Simulation summary

| Crystal | Symmetry | System | Method | Remark | Result | expt. |
|---|---|---|---|---|---|---|
| diamond cubic silicon | Fd-3m, #227 | - | DFT (r2SCAN) | - | shear modulus (Hill average) 68.21 GPa; Young's modulus (Hill average) 165.9 GPa; elastic constant C11 167.7 GPa; elastic constant C12 62.48 GPa; elastic constant C44 81.16 GPa; Poisson's ratio (Hill average) 0.216 | shear modulus 65.97 GPa (298 K), Young's modulus 170 GPa (single crystal, LSI chip), C11 165.7 GPa (cubic, single crystal), C12 65 GPa (cubic, single crystal), C44 79.5 GPa (cubic, single crystal, 298 K, picosecond acoustics), Poisson's ratio 0.27 (single crystal, in (100) plane) |
| GeHfO4 | F-43m, #216 | In substitutional on Hf (In(Hf)), 1/4 substitution | hybrid DFT (HSE06) | - | theoretical widest gap near the Fermi level 4.779 eV; theoretical gap between filled and empty levels 0.380 eV; net spin moment of the cell 1 μB; largest spin moment on one atom 0.284 μB | - |
| Heusler Co2MnGa | Fm-3m, #225 | - | DFT-PBE | - | volume 12 Å³/atom | - |
| Al3P2As | P3m1, #156 | (11-20) surface, 5.9 Å thick | DFT (LDA) | - | electron affinity 5.4 eV | - |
| CaMg9Fe2 | P6/mmm, #191 | - | DFT (LDA) | - | theoretical band gap 0.0 eV | - |
| Na3SbSeS3 | R3m, #160 | Sn substitutional on Sb (Sn(Sb)), 1/4 substitution | DFT-PBEsol | doubtful: it includes the strain energy of another functional's geometry | substitution energy 0.3 eV | - |
| 2H-niobium disulphide | - | 2D sheet, thickness 1 layer | PBE+D3(BJ) | - | work function 6.1 eV | - |
| Hf3SeS5 | P31m, #157 | - | PBE+D3(BJ) | - | mean electronic relative permittivity 9.593; long-wavelength refractive index (mean over directions) 3.097 | - |
| GaAlSbAs | R3m | (11-20) surface, 8.3 Å film | DFT (LDA) | - | ionization potential 5.0 eV | - |
| MgSc4CdAl2 | R-3m | neutral Sc-on-Cd antisite, 32-atom cell, from the pure elements | DFT-PBE | doubtful: it includes the strain energy of another functional's geometry | formation energy 1.1 eV | - |
| NiCuAl | I4mm | - | PET-OMat-S (machine-learned potential) | - | lowest optical phonon at the zone centre (negative if imaginary) 194.4 cm⁻¹ | - |
| wurtzite aluminum nitride | - | neutral Al vacancy (V(Al)), simulation box of 36 atoms | DFT-PBE | - | largest spin moment on one atom 0.417 μB | - |
| BiSbSe3 | Pnma | (100) surface, 17.4 Å film | optB86b-vdW | - | theoretical band gap 0.9 eV | - |
| Ga2AlAs2Sb | P3m1, #156 | (11-20) surface, 4.1 Å thick | hybrid DFT (HSE06) | - | theoretical band gap 2.2 eV | - |
| Mo4SeS3Te4 | - | 2D sheet | DFT-PBE | - | theoretical band gap 1.1 eV | - |
| Cd3HgSb4S8Cl4 | Pm | - | PET-OMat-S+D3(BJ) (machine-learned potential) | - | bulk modulus 42 GPa | - |
| Hf2P2S | P-3m1, #164 | - | revPBE | - | theoretical band gap 0.0 eV | - |
| CrCl3 | - | sheet | hybrid DFT (HSE06) | - | electron affinity 4.4 eV | - |
| GeSi5 | I-4m2, #119 | neutral Si vacancy (V(Si)) (site 3 of 3), Ge-rich environment, 30 atoms per supercell | revPBE | - | formation energy 3.3 eV | - |
| VW | Cmmm, #65 | (010) surface, 4.4 Å thick | DFT-PBEsol | - | density of states within about 0.2 eV of the Fermi level 1.405 states/eV per atom | - |
| Cd2ZnCl6 | P-3m1, #164 | Ga substitutional on Cd (Ga(Cd)), Ga doping level: 12.5% | DFT (LDA) | doubtful: the moment doesn't fit the electron count, so bands are partly filled on this k-mesh | net spin moment of the cell 0.606 μB; largest spin moment on one atom 0.197 μB | - |
| L11 PtPd | - | - | EAM (force field) | - | volume 15 Å³/atom | - |
| HfZrO4 (HZO) | P-4m2, #115 | neutral Hf vacancy (V(Hf)), +2.4% biaxial strain in the (001) plane, 48-atom supercell | optB86b-vdW | - | net spin moment of the cell 4.001 μB; largest spin moment on one atom 0.493 μB | - |
| Cu2ZrP2 | P-3m1, #164 | (0001) surface, 6.1 Å thick | LDA (VWN) | doubtful: it includes the strain energy of another functional's geometry | surface energy 0.9 J/m2 | - |
| Ge4Te3Se | - | Sb substitutional on Te (Sb(Te)) (site 2 of 2) in a sheet, Sb doping level: 16.7% | PW91 | - | theoretical widest gap near the Fermi level 0.486 eV; theoretical gap between filled and empty levels 0.000 eV | - |
| B3AlP2As2 | Cm, #8 | (010) surface, 5.1 Å thick | DFT-PBEsol | - | theoretical band gap 0.0 eV | - |
| PdNiGe | P4/nmm, #129 | (100) surface, 9.0 Å thick | DFT-PBEsol | - | surface energy 1.8 J/m2 | - |
| B11 ZrAg | P4/nmm, #129 | (001) surface, 19.6 Å thick | DFT (LDA) | doubtful: it includes the strain energy of another functional's geometry | surface energy 2.6 J/m2 | - |
| Sn2SSe | Pmn21 | Br substituting for S, 1 in 8 | r2SCAN+SOC | doubtful: it includes the strain energy of another functional's geometry | substitution energy 0.5 eV | - |
| W2MoS4Se2 | Cm, #8 | - | GFN1-xTB (tight binding) | - | theoretical widest gap near the Fermi level 1.483 eV; theoretical gap between filled and empty levels 1.483 eV | - |
| Sn2CGe | Pmn21 | - | DFT-PBEsol | - | lattice constant a 3.888 Å; lattice constant b 7.987 Å; lattice constant c 5.510 Å | - |
| Ca8SCl15 | Cm | middle pair | HSE06+D3(BJ) | doubtful: the cells may differ in a second way, such as a distortion that only some of them made, so their differences needn't come from the stated change | theoretical widest gap near the Fermi level 3.805 eV; theoretical gap between filled and empty levels 3.805 eV | - |